First-principles data

compound; system; method; remark; result
(0001)-oriented α-quartz (SiO2) with 9.7 × 10¹⁴ geminal surface hydroxyls per cm²; "etch step (*O)SiF3 + HBr(g) → *OH + SiBrF3(g) (HBr breaking the last Si-O back bond; once the site has reacted with 1 HF), in-plane cell area of 1.44 nm²"; HSE06-D3(BJ)//r2SCAN+rVV10 with a ωB97M-V cluster correction; not checked against measurements; "E_ads of the reactant (negative if bound) -0.25 eV; overall reaction energy (isolated reactants to isolated products) 0.42 eV; reaction energy before product desorption (relative to isolated reactants) -0.01 eV; desorption energy of the gas-phase product 0.43 eV"
dimer-reconstructed Si(100)-(2×1) surface with each dimer atom capped by one F; "etch step F2(g) → F (on a further Si and a further Si) + F (on the site's own Si), with the surface's Si-Si parted (the first reaction of F2 near the Si-Si back bond of (*Si)2SiF2; once the site has reacted with 1 F2), cell area 1.18 nm²"; RPBE//r2SCAN+rVV10; not checked against measurements; "reactant adsorption energy before reaction (negative means binding) 0.16 eV; reaction energy relative to the separated reactants -4.98 eV"